- ScRhCuSi₂ (space group F222, no. 22): DFT-HSE06 density of electronic states g(E) within roughly 0.4 eV on either side of the Fermi level 0.439 states/eV per atom
- BaLaZnIn3 (space group P3m1): DFT-HSE06 density of electronic states g(E) within roughly 0.4 eV on either side of the Fermi level 0.300 states/eV per atom, Voigt–Reuss–Hill shear modulus 28.95 GPa, E_VRH 68.41 GPa, highest zone-center phonon frequency of the computed cell 158.7 cm⁻¹, Voigt-Reuss-Hill Poisson ratio ν_VRH 0.181, speed of sound (longitudinal, polycrystalline) 3.434 km/s
- FeNi₂HgN (space group P4/mmm, no. 123): PBEsol+SOC density of electronic states g(E) within roughly 0.4 eV on either side of the Fermi level 0.904 states/eV per atom, largest atomic spin magnetic moment 2.231 μB, largest absolute orbital contribution to an atom's magnetic moment 0.072 μB
- Ti₂Se₃Te (space group P6̄m2, no. 187): rMS-RPBEl density of electronic states g(E) within roughly 0.4 eV on either side of the Fermi level 0.555 states/eV per atom
- CoPtCu₁₀ (space group C2/m, no. 12): DFT-PBEsol density of electronic states g(E) within roughly 0.4 eV on either side of the Fermi level 0.581 states/eV per atom, spin polarization near the Fermi level -42.81 %, Voigt–Reuss–Hill shear modulus 62.95 GPa, E_VRH 169.2 GPa, highest zone-center phonon frequency of the computed cell 267.4 cm⁻¹, largest atomic spin magnetic moment 1.349 μB
- FeNiPd₂P₂ (space group P4̄m2, no. 115): DFT-PBEsol density of electronic states g(E) within roughly 0.4 eV on either side of the Fermi level 0.300 states/eV per atom, highest zone-center phonon frequency of the computed cell 450.6 cm⁻¹
- CGe₈Si₃ (space group P3m1, no. 156): DFT-HSE06 density of electronic states g(E) within roughly 0.4 eV on either side of the Fermi level 0.055 states/eV per atom, Voigt–Reuss–Hill shear modulus 54.66 GPa, E_VRH 135.4 GPa, C11 155.8 GPa, C12 60.38 GPa, C13 31.86 GPa
- TiAu2 (space group P2/m): DFT-PBEsol density of electronic states g(E) within roughly 0.4 eV on either side of the Fermi level 0.995 states/eV per atom, spin polarization near the Fermi level 19.47 %, highest zone-center phonon frequency of the computed cell 226.4 cm⁻¹, largest atomic spin magnetic moment 0.884 μB
- W₄Si₃Ge₅ (space group Imm2, no. 44), external pressure of 5 GPa: DFT-r2SCAN density of electronic states g(E) within roughly 0.4 eV on either side of the Fermi level 0.163 states/eV per atom
- Pt5Sn (space group P-1): DFT-r2SCAN density of electronic states g(E) within roughly 0.4 eV on either side of the Fermi level 0.748 states/eV per atom, highest zone-center phonon frequency of the computed cell 179.6 cm⁻¹
- Sc₄Ag₄Al₃Ga (space group Imm2, no. 44): DFT-r2SCAN density of electronic states g(E) within roughly 0.4 eV on either side of the Fermi level 0.623 states/eV per atom, highest zone-center phonon frequency of the computed cell 307.8 cm⁻¹
- Ag4BC (space group P4/mmm): DFT-r2SCAN density of electronic states g(E) within roughly 0.4 eV on either side of the Fermi level 0.455 states/eV per atom